Computed values

[r²SCAN] NiAl2(1 0 0) in I4/mmm, tetragonal, t_film = 6.0 Å: average nearest-neighbour interatomic distance = 2.383 Å, distance between the top and bottom atomic planes of the slab = 4.582 Å, minimum interatomic distance = 2.320 Å